Relaxed structures from a DFT study of CH2OH adsorbed on Ru(10-15) precovered with 2.4 Me-amd per nm²

They can include metastable forms and reference structures, such as a clean host or a free molecule. Learned potentials proposed many of the starting structures, and made any amorphous part.

A slab (C17H39N8ORu100), relaxed in rev-vdW-DF2 with the first 50 atoms held:
165
Lattice="14.2115 0 0 -6.4626 11.9131 0 0 0 25" pbc="T T F"
Ru 7.378 0.919 6
Ru 6.086 3.301 6
Ru 4.793 5.684 6
Ru 3.501 8.067 6
Ru 2.208 10.449 6
Ru 0.273 0.148 6.134
Ru -1.02 2.53 6.134
Ru -2.312 4.913 6.134
Ru -3.605 7.296 6.134
Ru -4.897 9.678 6.134
Ru 4.793 1.058 6.803
Ru 3.501 3.441 6.803
Ru 2.208 5.824 6.803
Ru 0.916 8.206 6.803
Ru -0.377 10.589 6.803
Ru 11.899 0.287 6.937
Ru 10.607 2.67 6.937
Ru 9.314 5.053 6.937
Ru 8.022 7.435 6.937
Ru 6.729 9.818 6.937
Ru 2.208 1.198 7.607
Ru 0.916 3.581 7.607
Ru -0.377 5.963 7.607
Ru -1.669 8.346 7.607
Ru -2.962 10.729 7.607
Ru 9.314 0.427 7.741
Ru 8.022 2.81 7.741
Ru 6.729 5.192 7.741
Ru 5.437 7.575 7.741
Ru 4.144 9.957 7.741
Ru -0.377 1.338 8.411
Ru -1.669 3.72 8.411
Ru -2.962 6.103 8.411
Ru -4.254 8.485 8.411
Ru -5.547 10.868 8.411
Ru 6.729 0.567 8.544
Ru 5.437 2.949 8.544
Ru 4.144 5.332 8.544
Ru 2.852 7.714 8.544
Ru 1.559 10.097 8.544
Ru 11.25 1.477 9.214
Ru 9.957 3.86 9.214
Ru 8.665 6.242 9.214
Ru 7.372 8.625 9.214
Ru 6.08 11.008 9.214
Ru 4.144 0.706 9.348
Ru 2.852 3.089 9.348
Ru 1.559 5.471 9.348
Ru 0.267 7.854 9.348
Ru -1.026 10.237 9.348
Ru 8.667 1.621 10.025
Ru 7.38 4.004 10.025
Ru 6.082 6.384 10.013
Ru 4.797 8.764 10.014
Ru 3.492 11.149 10.014
Ru 1.573 0.849 10.123
Ru 0.284 3.231 10.126
Ru -1.019 5.612 10.121
Ru -2.297 8.005 10.13
Ru -3.6 10.38 10.125
Ru 6.081 1.765 10.777
Ru 4.794 4.143 10.76
Ru 3.493 6.522 10.786
Ru 2.211 8.91 10.762
Ru 0.9 11.288 10.772
Ru 11.877 3.352 10.949
Ru 10.577 5.743 10.938
Ru 9.298 8.143 10.925
Ru 13.171 0.975 10.959
Ru 8 10.527 10.953
Ru -0.381 9.047 11.64
Ru -1.681 11.416 11.65
Ru 10.569 1.107 11.721
Ru 3.488 1.882 11.656
Ru 9.286 3.499 11.734
Ru 2.193 4.259 11.655
Ru 7.993 5.891 11.73
Ru 0.89 6.66 11.651
Ru 6.719 8.273 11.717
Ru 5.407 10.642 11.7
Ru 0.86 2 12.348
Ru -0.378 4.365 12.318
Ru -1.716 6.803 12.342
Ru -3.002 9.171 12.32
Ru -4.286 11.563 12.337
Ru 7.95 1.213 12.477
Ru 6.662 3.635 12.476
Ru 5.369 5.989 12.479
Ru 4.075 8.384 12.47
Ru 2.756 10.774 12.474
Ru 12.609 2.191 13.13
Ru 11.352 4.63 13.145
Ru 9.89 6.973 13.124
Ru 7.36 11.728 13.148
Ru 2.899 6.197 13.215
Ru 8.803 9.377 13.152
Ru 5.471 1.458 13.299
Ru 4.147 3.795 13.287
Ru 1.625 8.563 13.298
Ru 0.285 10.896 13.308
H -0.248 6.6 14.359
O -1.216 6.732 14.531
H 6.593 9.271 14.619
C -1.84 5.436 14.844
N 6.108 11.312 14.759
N 11.712 1.563 14.863
H 8.968 4.884 14.879
H -2.104 11.294 14.9
H 10.875 3.477 15.011
H 4.89 9.572 14.982
N 9.225 6.95 15.067
N -0.351 10.169 15.129
H 9.693 2.175 15.215
H 2.127 4.47 15.234
N 9.057 9.253 15.205
C 5.92 9.92 15.187
C 11.706 0.286 15.276
N 5.661 1.857 15.319
N 3.886 3.349 15.267
H -1.073 4.765 15.265
N 1.375 8.628 15.329
H 7.557 0.985 15.354
C 10.73 2.472 15.45
H -4.691 11.282 15.364
H -2.367 9.653 15.527
H -2.596 5.667 15.613
C 8.842 5.662 15.644
C -1.696 10.532 15.573
H 3.162 7.604 15.662
H 3.426 11.16 15.711
C 9.028 8.058 15.803
C 0.291 9.232 15.843
H 7.775 5.653 15.938
C 4.755 2.602 15.965
C 2.761 3.959 15.973
C -5.049 10.469 16.012
C 6.818 1.368 16.071
C 2.236 7.838 16.209
H 6.134 9.787 16.265
C 4.205 11.721 16.264
H 8.188 10.791 16.417
H 10.861 2.581 16.543
H 2.131 3.198 16.47
H 9.455 5.394 16.526
H 1.771 6.88 16.504
H -1.71 10.937 16.603
H 6.563 0.532 16.747
H 7.288 2.175 16.662
H 3.089 4.699 16.725
H 10.177 0.63 16.791
H -4.337 10.35 16.847
H -1.247 8.338 17.025
H 4.635 11.04 17.009
H 2.509 8.394 17.124
C -0.266 8.817 17.181
C 8.742 7.918 17.278
H 7.811 7.347 17.42
C 4.708 2.63 17.474
H 0.378 8.103 17.699
H 3.676 2.513 17.829
H 9.541 7.36 17.79
H 8.62 8.887 17.77
H -0.426 9.684 17.84
H 5.315 1.837 17.921
H 5.073 3.599 17.856

A slab (C17H39N8ORu100), relaxed in rev-vdW-DF2 with the first 50 atoms held:
165
Lattice="14.2115 0 0 -6.4626 11.9131 0 0 0 25" pbc="T T F"
Ru 7.378 0.919 6
Ru 6.086 3.301 6
Ru 4.793 5.684 6
Ru 3.501 8.067 6
Ru 2.208 10.449 6
Ru 0.273 0.148 6.134
Ru -1.02 2.53 6.134
Ru -2.312 4.913 6.134
Ru -3.605 7.296 6.134
Ru -4.897 9.678 6.134
Ru 4.793 1.058 6.803
Ru 3.501 3.441 6.803
Ru 2.208 5.824 6.803
Ru 0.916 8.206 6.803
Ru -0.377 10.589 6.803
Ru 11.899 0.287 6.937
Ru 10.607 2.67 6.937
Ru 9.314 5.053 6.937
Ru 8.022 7.435 6.937
Ru 6.729 9.818 6.937
Ru 2.208 1.198 7.607
Ru 0.916 3.581 7.607
Ru -0.377 5.963 7.607
Ru -1.669 8.346 7.607
Ru -2.962 10.729 7.607
Ru 9.314 0.427 7.741
Ru 8.022 2.81 7.741
Ru 6.729 5.192 7.741
Ru 5.437 7.575 7.741
Ru 4.144 9.957 7.741
Ru -0.377 1.338 8.411
Ru -1.669 3.72 8.411
Ru -2.962 6.103 8.411
Ru -4.254 8.485 8.411
Ru -5.547 10.868 8.411
Ru 6.729 0.567 8.544
Ru 5.437 2.949 8.544
Ru 4.144 5.332 8.544
Ru 2.852 7.714 8.544
Ru 1.559 10.097 8.544
Ru 11.25 1.477 9.214
Ru 9.957 3.86 9.214
Ru 8.665 6.242 9.214
Ru 7.372 8.625 9.214
Ru 6.08 11.008 9.214
Ru 4.144 0.706 9.348
Ru 2.852 3.089 9.348
Ru 1.559 5.471 9.348
Ru 0.267 7.854 9.348
Ru -1.026 10.237 9.348
Ru 8.673 1.618 10.026
Ru 7.379 4.001 10.022
Ru 6.078 6.381 10.008
Ru 4.791 8.773 10.015
Ru 3.499 11.149 10.023
Ru 1.571 0.848 10.116
Ru 0.284 3.24 10.124
Ru -1.019 5.615 10.12
Ru -2.302 8.009 10.132
Ru -3.598 10.383 10.131
Ru 6.082 1.76 10.778
Ru 4.791 4.141 10.761
Ru 3.491 6.527 10.783
Ru 2.209 8.912 10.766
Ru 0.906 11.287 10.771
Ru 13.181 0.975 10.935
Ru 11.875 3.359 10.938
Ru 10.572 5.749 10.941
Ru 9.291 8.133 10.946
Ru 8.012 10.502 10.95
Ru 2.199 4.266 11.649
Ru 0.894 6.659 11.648
Ru -0.385 9.044 11.649
Ru 10.582 1.104 11.739
Ru 3.487 1.886 11.654
Ru 9.289 3.494 11.729
Ru 7.994 5.883 11.711
Ru 6.696 8.261 11.706
Ru 5.426 10.653 11.722
Ru -1.683 11.419 11.652
Ru 0.885 2.043 12.318
Ru -0.388 4.365 12.314
Ru -3.043 9.168 12.346
Ru -4.279 11.55 12.334
Ru -1.715 6.806 12.351
Ru 7.964 1.216 12.472
Ru 6.662 3.638 12.47
Ru 5.363 5.986 12.473
Ru 4.073 8.387 12.475
Ru 2.764 10.771 12.485
Ru 12.592 2.177 13.127
Ru 11.353 4.615 13.139
Ru 9.949 6.984 13.122
Ru 8.678 9.312 13.142
Ru 7.482 11.806 13.148
Ru 2.902 6.201 13.217
Ru 5.481 1.464 13.294
Ru 4.153 3.795 13.293
Ru 1.611 8.566 13.3
Ru 0.274 10.899 13.3
H -0.229 6.554 14.36
O -1.196 6.683 14.54
H 9.689 4.611 14.715
H 6.331 10.149 14.691
C -1.819 5.379 14.837
N 8.896 6.556 14.825
N 7.704 8.56 14.812
H -2.083 11.433 14.92
H 10.348 2.352 15.028
N 12.338 1.74 15.113
N -0.392 10.213 15.126
N -0.033 0.342 15.172
H 7.71 1.046 15.226
H -1.045 4.699 15.233
H 7.997 4.652 15.198
H 5.608 8.632 15.223
H -4.727 11.145 15.241
N 5.813 1.927 15.291
N 4.028 3.406 15.3
H 2.237 4.473 15.348
C 8.96 5.182 15.321
C 7.918 7.336 15.314
N 1.275 8.604 15.317
C 6.512 9.261 15.307
H -2.56 5.597 15.625
H -2.425 9.845 15.636
C -1.695 10.675 15.611
H 3.014 7.507 15.662
C 13.283 1.092 15.816
C 11.121 2.183 15.791
C 0.211 9.244 15.83
H 6.15 6.279 15.9
C -5.333 11.768 15.911
C 7.014 1.445 15.978
C 4.958 2.702 15.967
C 2.959 4.048 16.06
C 2.087 7.763 16.197
H 1.764 0.69 16.267
H 11.266 3.128 16.348
H 9.292 5.13 16.375
C 7.004 6.789 16.387
H 6.637 9.591 16.356
H 10.741 1.414 16.487
H 7.527 2.257 16.524
H 1.578 6.819 16.462
H -1.633 11.127 16.619
H 6.795 0.621 16.681
H 2.412 3.323 16.693
H 3.332 4.864 16.707
H -5.619 11.148 16.781
H 7.515 6.059 17.023
H 6.603 7.581 17.027
H -1.37 8.42 17.006
H 2.365 8.289 17.128
C -0.365 8.842 17.165
C 13.355 1.226 17.318
C 5.021 2.817 17.471
H 0.153 1.545 17.617
H 12.639 1.961 17.698
H 0.239 8.087 17.673
H 13.163 0.261 17.817
H 5.263 3.85 17.772
H -0.476 9.709 17.834
H 5.762 2.146 17.911
H 4.042 2.58 17.913

A slab (C17H39N8ORu100), relaxed in rev-vdW-DF2 with the first 50 atoms held:
165
Lattice="14.2115 0 0 -6.4626 11.9131 0 0 0 25" pbc="T T F"
Ru 7.378 0.919 6
Ru 6.086 3.301 6
Ru 4.793 5.684 6
Ru 3.501 8.067 6
Ru 2.208 10.449 6
Ru 0.273 0.148 6.134
Ru -1.02 2.53 6.134
Ru -2.312 4.913 6.134
Ru -3.605 7.296 6.134
Ru -4.897 9.678 6.134
Ru 4.793 1.058 6.803
Ru 3.501 3.441 6.803
Ru 2.208 5.824 6.803
Ru 0.916 8.206 6.803
Ru -0.377 10.589 6.803
Ru 11.899 0.287 6.937
Ru 10.607 2.67 6.937
Ru 9.314 5.053 6.937
Ru 8.022 7.435 6.937
Ru 6.729 9.818 6.937
Ru 2.208 1.198 7.607
Ru 0.916 3.581 7.607
Ru -0.377 5.963 7.607
Ru -1.669 8.346 7.607
Ru -2.962 10.729 7.607
Ru 9.314 0.427 7.741
Ru 8.022 2.81 7.741
Ru 6.729 5.192 7.741
Ru 5.437 7.575 7.741
Ru 4.144 9.957 7.741
Ru -0.377 1.338 8.411
Ru -1.669 3.72 8.411
Ru -2.962 6.103 8.411
Ru -4.254 8.485 8.411
Ru -5.547 10.868 8.411
Ru 6.729 0.567 8.544
Ru 5.437 2.949 8.544
Ru 4.144 5.332 8.544
Ru 2.852 7.714 8.544
Ru 1.559 10.097 8.544
Ru 11.25 1.477 9.214
Ru 9.957 3.86 9.214
Ru 8.665 6.242 9.214
Ru 7.372 8.625 9.214
Ru 6.08 11.008 9.214
Ru 4.144 0.706 9.348
Ru 2.852 3.089 9.348
Ru 1.559 5.471 9.348
Ru 0.267 7.854 9.348
Ru -1.026 10.237 9.348
Ru 8.673 1.618 10.026
Ru 7.379 4 10.023
Ru 6.078 6.381 10.007
Ru 4.791 8.773 10.015
Ru 3.499 11.149 10.023
Ru 1.571 0.848 10.116
Ru 0.284 3.24 10.124
Ru -1.019 5.615 10.12
Ru -2.303 8.009 10.132
Ru -3.598 10.383 10.131
Ru 6.082 1.76 10.779
Ru 4.791 4.141 10.761
Ru 3.491 6.527 10.783
Ru 2.209 8.912 10.766
Ru 0.906 11.287 10.771
Ru 13.181 0.976 10.935
Ru 11.875 3.359 10.937
Ru 10.571 5.749 10.941
Ru 9.291 8.133 10.946
Ru 8.012 10.502 10.95
Ru 2.199 4.266 11.65
Ru 0.894 6.659 11.648
Ru -0.385 9.044 11.649
Ru 10.582 1.104 11.739
Ru 3.487 1.886 11.654
Ru 9.289 3.495 11.728
Ru 7.993 5.882 11.711
Ru 6.696 8.261 11.706
Ru 5.426 10.652 11.722
Ru -1.684 11.419 11.652
Ru 0.885 2.043 12.318
Ru -0.388 4.366 12.314
Ru -3.044 9.168 12.346
Ru -4.28 11.55 12.334
Ru -1.714 6.806 12.351
Ru 7.965 1.216 12.472
Ru 6.662 3.638 12.47
Ru 5.363 5.987 12.473
Ru 4.073 8.387 12.475
Ru 2.764 10.771 12.485
Ru 12.591 2.177 13.127
Ru 11.353 4.615 13.139
Ru 9.948 6.984 13.123
Ru 8.677 9.312 13.141
Ru 7.482 11.807 13.149
Ru 2.903 6.201 13.217
Ru 5.481 1.464 13.293
Ru 4.153 3.795 13.293
Ru 1.612 8.566 13.3
Ru 0.274 10.899 13.3
H -0.229 6.551 14.361
O -1.195 6.682 14.54
H 9.689 4.611 14.72
H 6.33 10.152 14.692
C -1.822 5.38 14.838
N 8.892 6.555 14.824
N 7.699 8.559 14.809
H -2.082 11.435 14.922
H 10.339 2.347 15.017
N 12.329 1.737 15.11
N -0.391 10.213 15.126
N -0.041 0.341 15.174
H 7.72 1.06 15.221
H 7.993 4.65 15.189
H -1.049 4.7 15.236
H 5.602 8.632 15.209
H -4.73 11.152 15.246
N 5.817 1.928 15.289
N 4.037 3.415 15.303
C 8.955 5.181 15.32
C 7.912 7.334 15.31
N 1.28 8.608 15.317
C 6.506 9.26 15.303
H 2.263 4.508 15.355
H -2.564 5.6 15.624
H -2.425 9.845 15.634
C -1.694 10.675 15.611
H 3.023 7.518 15.663
C 13.271 1.087 15.816
C 11.109 2.178 15.784
C 0.215 9.247 15.831
H 6.141 6.274 15.885
C -5.343 11.767 15.917
C 7.019 1.447 15.975
C 4.966 2.706 15.967
C 2.978 4.068 16.066
C 2.096 7.773 16.198
H 1.748 0.69 16.282
H 11.25 3.122 16.343
H 9.278 5.13 16.377
C 6.992 6.785 16.377
H 6.626 9.584 16.354
H 10.726 1.407 16.476
H 7.525 2.256 16.531
H 1.591 6.827 16.468
H -1.633 11.123 16.621
H 6.803 0.614 16.668
H 2.417 3.348 16.692
H 3.362 4.874 16.718
H -5.632 11.14 16.78
H 7.5 6.054 17.015
H 6.587 7.575 17.016
H -1.366 8.431 17.013
H 2.374 8.303 17.128
C -0.358 8.847 17.168
C 13.335 1.216 17.319
C 5.04 2.822 17.471
H 0.131 1.537 17.624
H 12.615 1.948 17.697
H 0.244 8.087 17.672
H 13.143 0.25 17.813
H 5.364 3.835 17.767
H -0.461 9.713 17.839
H 5.731 2.097 17.91
H 4.048 2.663 17.918

A slab (C17H39N8ORu100), relaxed in rev-vdW-DF2 with the first 50 atoms held:
165
Lattice="14.2115 0 0 -6.4626 11.9131 0 0 0 25" pbc="T T F"
Ru 7.378 0.919 6
Ru 6.086 3.301 6
Ru 4.793 5.684 6
Ru 3.501 8.067 6
Ru 2.208 10.449 6
Ru 0.273 0.148 6.134
Ru -1.02 2.53 6.134
Ru -2.312 4.913 6.134
Ru -3.605 7.296 6.134
Ru -4.897 9.678 6.134
Ru 4.793 1.058 6.803
Ru 3.501 3.441 6.803
Ru 2.208 5.824 6.803
Ru 0.916 8.206 6.803
Ru -0.377 10.589 6.803
Ru 11.899 0.287 6.937
Ru 10.607 2.67 6.937
Ru 9.314 5.053 6.937
Ru 8.022 7.435 6.937
Ru 6.729 9.818 6.937
Ru 2.208 1.198 7.607
Ru 0.916 3.581 7.607
Ru -0.377 5.963 7.607
Ru -1.669 8.346 7.607
Ru -2.962 10.729 7.607
Ru 9.314 0.427 7.741
Ru 8.022 2.81 7.741
Ru 6.729 5.192 7.741
Ru 5.437 7.575 7.741
Ru 4.144 9.957 7.741
Ru -0.377 1.338 8.411
Ru -1.669 3.72 8.411
Ru -2.962 6.103 8.411
Ru -4.254 8.485 8.411
Ru -5.547 10.868 8.411
Ru 6.729 0.567 8.544
Ru 5.437 2.949 8.544
Ru 4.144 5.332 8.544
Ru 2.852 7.714 8.544
Ru 1.559 10.097 8.544
Ru 11.25 1.477 9.214
Ru 9.957 3.86 9.214
Ru 8.665 6.242 9.214
Ru 7.372 8.625 9.214
Ru 6.08 11.008 9.214
Ru 4.144 0.706 9.348
Ru 2.852 3.089 9.348
Ru 1.559 5.471 9.348
Ru 0.267 7.854 9.348
Ru -1.026 10.237 9.348
Ru 8.668 1.621 10.025
Ru 7.381 4.004 10.025
Ru 6.082 6.384 10.014
Ru 4.796 8.764 10.014
Ru 3.492 11.149 10.014
Ru 1.573 0.849 10.123
Ru 0.284 3.231 10.126
Ru -1.018 5.612 10.121
Ru -2.297 8.004 10.13
Ru -3.6 10.38 10.126
Ru 6.081 1.765 10.778
Ru 4.794 4.144 10.759
Ru 3.493 6.522 10.786
Ru 2.21 8.91 10.762
Ru 0.902 11.288 10.77
Ru 11.878 3.352 10.949
Ru 10.578 5.743 10.938
Ru 9.298 8.143 10.925
Ru 13.172 0.975 10.958
Ru 8 10.527 10.953
Ru -0.381 9.047 11.64
Ru -1.682 11.418 11.649
Ru 10.57 1.107 11.721
Ru 3.487 1.881 11.658
Ru 9.286 3.499 11.734
Ru 2.193 4.26 11.655
Ru 7.994 5.891 11.73
Ru 0.89 6.66 11.651
Ru 6.719 8.273 11.718
Ru 5.408 10.642 11.7
Ru 0.862 2.001 12.348
Ru -0.378 4.365 12.319
Ru -1.716 6.803 12.342
Ru -3.001 9.172 12.321
Ru -4.286 11.562 12.338
Ru 7.955 1.212 12.475
Ru 6.666 3.637 12.474
Ru 5.369 5.992 12.479
Ru 4.075 8.384 12.47
Ru 2.757 10.775 12.474
Ru 12.61 2.191 13.129
Ru 11.353 4.631 13.145
Ru 9.891 6.973 13.124
Ru 7.36 11.727 13.148
Ru 2.9 6.198 13.215
Ru 8.803 9.376 13.153
Ru 5.475 1.46 13.299
Ru 4.147 3.793 13.285
Ru 1.624 8.565 13.298
Ru 0.283 10.897 13.303
H -0.249 6.606 14.365
O -1.218 6.736 14.531
H 6.598 9.269 14.625
C -1.84 5.438 14.844
N 6.106 11.309 14.757
N 11.712 1.561 14.862
H 8.971 4.88 14.877
H -2.09 11.322 14.91
H 10.888 3.479 15.019
H 4.891 9.566 14.971
N 9.222 6.946 15.066
N -0.34 10.192 15.135
H 9.695 2.183 15.197
N 9.056 9.249 15.205
C 5.919 9.918 15.186
C 11.703 0.283 15.272
N 5.737 1.898 15.308
N 3.984 3.417 15.287
H 2.123 4.357 15.28
H -1.072 4.768 15.265
N 1.381 8.645 15.33
H 7.513 0.795 15.358
C 10.731 2.47 15.447
H -4.691 11.277 15.368
H -2.597 5.668 15.613
C 8.839 5.657 15.641
H -2.35 9.703 15.593
C -1.673 10.577 15.598
H 3.161 7.608 15.653
H 3.436 11.135 15.702
C 9.025 8.054 15.802
H 7.77 5.647 15.929
C 0.308 9.263 15.852
C 6.889 1.382 16.045
C 4.899 2.711 15.967
C 2.886 4.054 16.012
C -5.052 10.464 16.014
C 2.247 7.862 16.21
H 6.122 9.788 16.266
C 4.199 11.716 16.256
H 8.183 10.787 16.415
H 7.506 2.202 16.458
H 10.85 2.568 16.542
H 9.447 5.391 16.527
H 1.775 6.915 16.529
H 3.214 4.957 16.559
H -1.661 11.015 16.614
H 2.404 3.358 16.722
H 10.152 0.623 16.765
H 6.592 0.718 16.878
H -4.344 10.344 16.851
H 4.632 11.051 17.015
H -1.211 8.388 17.074
H 2.542 8.43 17.112
C -0.23 8.873 17.206
C 8.734 7.913 17.276
H 7.806 7.337 17.416
C 5.034 2.848 17.465
H 6.02 3.272 17.713
H 0.424 8.171 17.73
H 9.535 7.359 17.792
H 8.605 8.881 17.767
H -0.384 9.753 17.849
H 4.27 3.503 17.892
H 4.973 1.868 17.963
